When Ag3AuIn8 (space group No. 87) is calculated with r2SCAN, the total energy with respect to the P422-ordered phase is 0.659 meV per atom.